Task: estimate the r²SCAN result for KLaIrO$_4$ in #107.
Answer: average DOS within approximately ±0.2 eV of the Fermi level 0.517 states/eV per atom